First-principles data

| compound | space group | method | remark | highest zone-center phonon frequency [cm-1] |
|---|---|---|---|---|
| GeSc4Te7 | P-3m1 | rVV10 | without LO-TO splitting | 236 |